Calculated properties

| formula | space group | system | method | remark | result | observed |
|---|---|---|---|---|---|---|
| PtCu5 | #8 | neutral point defect V(Cu) (site 4 of 5), 36-atom cell, Cu-rich | DFT (PBEsol) | - | E_form 1.35 eV | - |
| BaIrRhSi2 | #119 | neutral point defect V(Rh), 25-atom cell, from the pure elements | PET-OMat-S (machine-learned potential) | - | E_form 2.39 eV | - |
| Pd3AuSn | - | thin film exposing the (001) face, about 9 Å thick (on the ordered crystal's own axes), with In for the outermost Sn | DFT (PBEsol) | - | mean distance to the closest neighbouring atom 2.724 Å; vertical height h between the lowest and highest atoms 7.037 Å; shortest interatomic distance between a substituted site and the remainder of the film 2.760 Å | - |
| Sc3RhCu2 | P-3m1 | - | DFT (PBEsol) | - | lowest zone-centre optic mode frequency (negative when imaginary) 70.66 cm^-1 | - |
| zinc-blende InP | F-43m | Re substituting for In, 1 in 16 | revTPSS | doubtful: it includes the strain energy of another functional's geometry | substitution energy 2.57 eV | - |
| ZrTiSe4 | #10 | vanadium substitutional on Zr, 1 in 4 | HSE06+D3(BJ) | - | substitution energy 2.08 eV | - |
| RhPt3 | Pm-3m | (111) surface, 4.5 Å film | hybrid DFT (HSE06) | - | theoretical band gap 0.00 eV | - |
| famatinite (Cu3SbS4) | - | point defect Sn(S), 12.5% Sn | DFT (PBEsol) | - | DOS within ~0.4 eV of E_F 0.189 states/eV per atom | - |
| Cs5AuO2Se | #123 | neutral point defect Au(Se), 36-atom cell | DFT (r2SCAN) | - | net spin magnetisation per cell 1 Bohr magnetons; highest spin moment of any atom 0.062 Bohr magnetons | - |
| scheelite-type LuVO4 | I41/a | - | hybrid DFT (HSE06) | - | unit cell dimension a 4.970 Å; lattice parameter c 11.05 Å; calculated density 7.054 g/cm3; mean distance to the closest neighbouring atom 1.810 Å; average distance from V to its 4 nearest neighbors 1.710 Å | LuVO4 (zircon-type, I41/amd): density = 6.266 g/cm³ (single crystal, 296 K, X-ray density, single-crystal X-ray diffraction) |
| Li4Sr4BiSb3 | #107 | - | HSE12 | doubtful | m_e* 0.22 m_0 | - |
| moncheite (PtTe2) | - | point defect Pb(Pt), 1 in 9 | hybrid DFT (HSE06) | doubtful | substitution energy 2.16 eV | - |
| MnGa2O4 | I-4 | Pb substituting for Ga (site 2 of 2), 1 in 10 | PBEsol+DMFT | - | maximum dynamically screened moment of a d shell in the paramagnetic state 4.816 Bohr magnetons; instantaneous d-shell moment (maximum over sites) 4.835 Bohr magnetons | - |
| La3Cu | #123 | point defect Y(La) (12-fold site), 1 in 24 | DFT (PBEsol) | - | unit cell dimension a 3.625 Å; lattice parameter c 8.562 Å | - |
| (110) K5AuCl4 surface | #12 | 12.6 Å film | TASK | - | ionization potential (IP) 5.40 eV | - |
| Hg2ZnTe3 | P3m1 | (11-20) surface, 6.7 Å film | DFT (r2SCAN) | - | surface energy γ 0.19 J/m^2 | - |
| Hf2TaRh3Zn6 | #35 | - | r2SCAN+SOC | - | DOS within ~0.4 eV of E_F 0.488 states/eV per atom; energy relative to the composition-weighted average of TaRhZn2 and HfRhZn2 in their P4mm forms 10.20 meV/atom | - |
| SrCF | #12 | - | DFT (r2SCAN) | - | atomic volume 17.7 Å3/atom | - |
| Nb5Cr4Al | P4/mmm | neutral Al-on-Nb antisite (8-fold site), 40-atom cell, from the pure elements | DFT (r2SCAN) | - | E_form -0.89 eV | - |
| Y3BiO3 | P-1 | Se substituting for O (site 3 of 3), 1 in 12 | DFT (PBEsol) | - | substitution energy 3.61 eV | - |
| Cs2PdH2 | I4/mmm | neutral H vacancy, 25-atom cell | DFT (r2SCAN) | - | net spin magnetisation per cell 1 Bohr magnetons; highest spin moment of any atom 0.051 Bohr magnetons | - |
| AuAg3 | #62 | point defect Hg(Au), 1 in 8 | DFT (r2SCAN) | - | unit cell dimension a 5.007 Å; unit-cell parameter b 9.551 Å; lattice parameter c 5.841 Å; avg. dopant–NN distance (12 neighbors) 2.934 Å; volumetric strain based on volume per atom 0.665 % | - |
| wurtz-stannite Ag2CdGeS4 | - | vanadium substitutional on Ag, 1 in 8 | BEEF-vdW | - | net spin magnetisation per cell 3.926 Bohr magnetons; highest spin moment of any atom 2.634 Bohr magnetons | - |
| AgAu3GeSb3 | #221 | - | DFT (r2SCAN) | - | theoretical band gap 0.00 eV | - |